Simulation summary

[LAK on r²SCAN geometries] amorphous InGaZnO_x (In/Ga/Zn molar ratio 2/1/2), O atom (neighbours Zn at 1.99 Å (which has 4 O), In at 2.10 Å (5 O), In at 2.17 Å (6 O), In at 2.18 Å (5 O); 2.84 Å from the defect) at an O vacancy (charge +1; the missing O was bonded to 2 In and 1 Zn; nearest metals In at 2.0 Å, In at 2.1 Å, Zn at 2.3 Å, Zn at 2.9 Å and Ga at 3.6 Å) (remark: a learned potential made the glass; it may ionize in a larger cell; this form is never the stable one in HSE06): atomic s spin population ρs in the PAW sphere = 0.007 electrons, np↑ − np↓ within the atomic PAW sphere = 0.040 electrons